Sn4S5 (I4/m, no. 87) by r2SCAN+rVV10 -> 5s orbital population per Sn atom (occupied states) 1.7, EF-referenced center of mass of the occupied Sn 5s partial DOS -6.09 eV, 5p orbital population per Sn atom (occupied states) 1.8, 3p orbital population per S atom (occupied states) 4.6, EF-referenced center of mass of the occupied S 3p partial DOS -3.51 eV
CrSbS2 (R-3m) by DFT-r2SCAN -> absorptive part of the interband relative permittivity at 3 eV 11, absorptive part of the interband relative permittivity at 5 eV 7.2
Sr2RhPd3As4 (P-4m2, no. 115) by DFT-r2SCAN -> hyperbolic spectral bandwidth Δ(ħω) 0.00 eV, mean ε2 over 800–2500 nm (interband only, no Drude term) 31
MgFe3Rh4 (R-3m, no. 166) by DFT-r2SCAN -> absorptive part of the interband relative permittivity at 0.5 eV 13, absorptive part of the interband relative permittivity at 0.75 eV 12, absorptive part of the interband relative permittivity at 1 eV 21, absorptive part of the interband relative permittivity at 1.25 eV 31, absorptive part of the interband relative permittivity at 1.5 eV 37, absorptive part of the interband relative permittivity at 2 eV 30